Compound  Space group  System  Theory  Remark  Result
single adatom of Ru at a step of type A (square microfacet) on Ru(0001), its edge row having Ni in every third site  -  -  transition-state theory on r2SCAN+rVV10 with PBEsol's prefactor  this method missed its lab check on barriers; the program warned about an electronic state; functionals disagree on its spin; the slab's magnetism may be an artefact; the added element's arrangement is assumed  rate per path of hopping on the terrace (25 °C) 150 s⁻¹; rate per path of hopping on the terrace (100 °C) 19000 s⁻¹; rate per path of hopping on the terrace (250 °C) 4.4e+06 s⁻¹; rate per path of hopping on the terrace (400 °C) 9.2e+07 s⁻¹
amorphous mixed oxide of indium, gallium and zinc in the atomic proportions 3:2:1  -  O atom (neighbours In at 2.05 Å (which has 4 O), In at 2.11 Å (6 O), In at 2.28 Å (6 O)), defect-free, quenched sample 5, 1 eV broadening, energy scale calibrated to ZnO's measured peak  r2SCAN with a full core hole  not checked against measurements; a learned potential made the glass  peak cross-section of the O K-edge absorption (1st of 3 peaks) 1.29 Mb; peak cross-section of the O K-edge absorption (2nd of 3 peaks) 0.62 Mb; peak cross-section of the O K-edge absorption (3rd of 3 peaks) 0.65 Mb
hexagonal La2O3  P-3m1  strontium-hafnium pair (Sr_La–Hf_La), charge +1, spin 1/2, about C1 symmetry, nucleus: Sr with 6 O at 2.41 to 2.76 Å, part of the defect, 5.46 Å from the atom with the most spin  DD-PBE0 on HSE06 geometries  a lower, rearranged state exists; the isotropic part lacks core polarization  isotropic ⁸⁷Sr hyperfine coupling a 0.13 MHz; axial ⁸⁷Sr hyperfine coupling b (A∥ = a + 2b) -0.03 MHz
monoclinic HfO2  P2_1/c  tungsten-lutetium pair (W_Hf–Lu_Hf), charge 0, spin 1/2, about C1 symmetry, nucleus: O with 1 W at 2.12 Å and 3 Hf at 2.17 to 2.27 Å, 2.12 Å from the atom with the most spin  HSE  -  isotropic ¹⁷O hyperfine coupling a -0.32 MHz; axial ¹⁷O hyperfine coupling b (A∥ = a + 2b) -4.93 MHz; quadrupole coupling eQVzz/h of ¹⁷O -2.42 MHz; field-gradient asymmetry η 0.22; net spin on the atom (in its Voronoi cell) 0.037 electrons; net p spin on the atom (in its PAW sphere) 0.012 electrons
the aqueous half-reaction [Cu(NO3)3(H2O)3]⁻ + e⁻ ⇌ [Cu(NO3)3(H2O)]²⁻ + 2 H2O  -  ligand, in any protonation state: nitrate  ωB97M-V/SMD//B3LYP-D4 with 12 explicit outer waters  the method's mean absolute error on like measurements is 0.19 V  standard reduction potential vs SHE 0.10 V
PtF2 adsorbed on Pt(111)  -  -  rev-vdW-DF2  -  zero-point energy change on adsorption 0.02 eV; net Bader charge on the adsorbate -0.52 e; work function change on adsorption (one adsorbate per 1.29 nm²) 0.02 eV; highest harmonic wavenumber of the adsorbate 493 cm-1
Si2Ti  Fddd  Ag randomly substituted for Ti, 6.2 per 100 lattice sites, or 19% of the Ti sites  GGA-PBEsol  -  density 4.53 g/cm³; volume change from the perfect crystal with as many sites (uncertain by 0.5 points or more) 2.2 %
bare Rh(111)  -  Cl atom (bonded to 3 Rh of the surface) of the adsorbed product of the step MoOCl4 → MoOCl3* + Cl*, coverage 1.01 per nm²  RPBE ΔSCF on r2SCAN+rVV10 geometries  its lab check passed, but had no case like this; the product may have lower forms  core-level Cl 2p3/2 binding energy (from the Fermi level, calibrated to one measured line) 198.58 eV
NH* + O* → OH* + N* on Ni2Al3 (10-11), Al-terminated surface  -  -  rev-vdW-DF2  a much lower path may exist  N-H distance in the transition state (breaking bond) 1.31 Å; H-O distance in the transition state (forming bond) 1.22 Å; magnitude of the transition state's imaginary frequency (rigid slab) 1291 cm-1; net Bader charge on the adsorbate in the transition state -3.23 e; zero-point correction to the forward barrier -0.10 eV
5-atom Nb cluster on hydroxylated α-Al2O3(0001), with 15.3 bridging OH per nm²  -  -  r2SCAN+rVV10  this method missed its lab check; reactions weren't searched for, so a lower one may exist  energy of a form that breaks surface bonds, relative to the lowest intact form -1.93 eV
MgO  Fm-3m  niobium-on-magnesium substitution, charge +2, spin 1/2, about D4h symmetry, nucleus: Nb with 6 O at 2.00 to 2.09 Å, part of the defect and with the most spin  r2SCAN on HSE06 geometries  transition-metal guests' couplings missed their lab check; much of the isotropic part may be the PAW potential's error; the PAW potential put a test molecule's isotropic part far off; the orbital term is left out, and may be large; in a test radical the isotropic part was over 25% off the all-electron value  isotropic ⁹³Nb hyperfine coupling a -271 MHz
amorphous mixed oxide of indium, gallium and zinc in the atomic proportions 1:2:1  -  O atom (bonded to 1 In, 1 Ga and 1 Zn; 2.57 Å from the defect) at interstitial H (charge +1; as a hydroxyl; nearest metals Ga at 2.3 Å, Ga at 2.4 Å, In at 2.8 Å, Ga at 2.9 Å and In at 3.0 Å)  r²SCAN  not checked against measurements; a learned potential made the glass; includes a lasting rearrangement of the glass; without the cell's charged background, about 0.2 eV higher per unit of positive charge; with the core hole its sign may differ  initial-state O 1s binding-energy shift (relative to its element's mean in the defect-free film) -0.22 eV; initial-state O 1s binding-energy shift (relative to the same atom without the defect) 0.31 eV
monoclinic O2Zr  -  palladium-on-zirconium substitution, net spin 1 μB at charge -3 and 0 μB at charge -4  HISS  it has rearranged away from the named sites  mass-weighted displacement ΔQ between the charge states (-3/-4) 12.54 amu^½ Å; largest displacement of an atom between the charge states (-3/-4) 1.10 Å
the gas-phase addition Nb((CH3)3CN)(N(CH3)2)3 + BH3 → NbH(BH2NC(CH3)3)(N(CH3)2)3  -  -  transition-state theory with Eckart tunneling on ωB97M-V//ωB97X-D3(BJ)  not checked against measurements; in ωB97M-V at 300 °C it's limited by collisions, so only an upper bound; part of the path wasn't followed, so the barrier may be higher; a lower saddle may exist; overstated, as the saddle lies below the reactants; may be far slower at low pressure; the pair may be trapped as a complex  log10 of the reaction probability per collision (100 °C, high-pressure limit) 0.0; log10 of the reaction probability per collision (200 °C, high-pressure limit) 0.0; log10 of the reaction probability per collision (300 °C, high-pressure limit) 0.0; log10 of the reaction probability per collision (400 °C, high-pressure limit) 0.0
product complex of the gas-phase ligand exchange Ti(CH3)2Cp2 + AlCl3 → Ti(CH3)Cp2Cl + Al(CH3)Cl2  -  singlet  ωB97M-V//ωB97X-D3(BJ)  not checked against measurements  enthalpy at 298 K relative to the separated reactants -140.4 kJ/mol
amorphous indium zinc oxide with an atomic In:Zn ratio of 1:2  -  O atom (bonded to 2 In and 2 Zn; 1.56 Å from the defect) at an O vacancy (charge +2; the missing O was bonded to 2 In and 2 Zn; nearest metals Zn at 2.1 Å, Zn at 2.3 Å, In at 2.4 Å, In at 2.4 Å and Zn at 2.8 Å)  r²SCAN  such values missed their lab check; a learned potential made the glass; includes a lasting rearrangement of the glass  quadrupole coupling C_Q of ¹⁷O 1.59 MHz; field-gradient asymmetry η 0.49
α-cristobalite SiO2(101) slab with 4.9 single Si–OH groups per square nanometer of surface  -  reaction O-Si(SiCl3)(OH)2* + H2O → O-Si(OH)3* + SiHCl3 (co-reactant's ligand exchange; following O-H* + Si2Cl6 → O-Si(SiCl3)Cl2* + HCl and then O-Si(SiCl3)Cl2* + H2O → O-Si(SiCl3)Cl(OH)* + HCl and then O-Si(SiCl3)Cl(OH)* + H2O → O-Si(SiCl3)(OH)2* + HCl; the grafted Si is bonded to one O of the surface; SiCl3 = trichlorosilyl), 1.63 nm² cell  r2SCAN+rVV10  -  H-Si distance at the transition state (a bond that the reaction forms) 2.92 Å; Si-O distance at the transition state (a bond that the reaction forms) 1.76 Å; O-H distance at the transition state (a bond that the reaction breaks) 0.98 Å; Si-Si distance at the transition state (a bond that the reaction breaks) 2.99 Å
cubic O3Y2  -  diffusion of oxygen-site sulfur via oxygen vacancies, path: the lowest for long-range travel, charge +2  HSE  a rival form or path lies close; not checked against measurements  lowest principal value of the saddle's elastic dipole less the ground state's orientation average (positive if it expands the crystal) -10.1 eV; middle principal value of the saddle's elastic dipole less the ground state's orientation average (positive if it expands the crystal) 7.4 eV; highest principal value of the saddle's elastic dipole less the ground state's orientation average (positive if it expands the crystal) 11.1 eV
Cu(Me-amd) adsorbed on Al-terminated θ-CuAl2(001) precovered with 6.8 CH3 per nm²  -  1.46 nm² cell, Me-amd: N,N'-dimethylacetamidinate  optB88-vdW//rev-vdW-DF2  the same calculation in rev-vdW-DF2 missed its lab check on clean surfaces; the surface itself rearranges; the layer rearranges into a higher form than its reference, and a lower one may exist  adsorption energy (negative if bound) -3.53 eV
hydroxyl-terminated wurtzite ZnO(0001) with bridging OH at a surface density of 5.6 nm⁻²  -  adsorbed product of the step OH* + HCOOH → O2CH* + H2O, coverage 0.92 per nm²  r2SCAN on r2SCAN+rVV10 geometries  the slab has an unscreened polarization field; the product may have lower forms  shift of the vacuum level by the adsorbate (relative to the adsorbate-free surface) 0.70 eV
Al3GaP4  P-43m  ruthenium-on-gallium substitution, an ordered alloy  r²SCAN  the spin is unsure  unpaired electrons (charge +1) 0.0; unpaired electrons (charge 0) 1; unpaired electrons (charge -1) 2; unpaired electrons (charge -2) 3; local moment on the Ru atom (charge 0, in its PAW sphere) 0.52 μB; local moment on the Ru atom (charge -1, in its PAW sphere) 1.07 μB
Mo  Im-3m  interstitial I, most stable site, I next to 9 Mo, host Mo displaced off the lattice sites, I taken from HI with release of H2  RPBE on rescaled r2SCAN geometries  not checked against measurements; the small cell strains the interstitial, raising its energy  solution energy (without zero-point energy) 10.69 eV; solution energy (with zero-point energy from r2SCAN) 10.72 eV
C  Fd-3m  hydrogen-sulfur pair (H_i–S_C), charge -1, Cs symmetry, local vibrational mode: the 2nd highest of 3, a bend or wag of H across its bond to S  PBEsol at r2SCAN's lattice  -  harmonic wavenumber 1934 cm-1
an O vacancy near the interface of amorphous La2O3 on amorphous SiO2  -  3.3 Å into the amorphous SiO2 from interface 1, at a site bonded to 2 Si  TASK  one site in one model; the same calculation in HSE06 missed its lab check  effective correlation energy U (charge +1) -0.71 eV; effective correlation energy U (charge 0) 3.86 eV